Formula & Space group & Functional & Real part ε1 of the complex permittivity for 633 nm light & ε″(633 nm) \\
\hline
V5FeRu4 & P4/mmm & r2SCAN meta-GGA & 7.9 & 31 \\
Ca3LaTe4 & Cmmm & r2SCAN+rVV10 & 4.8 & 0.57 \\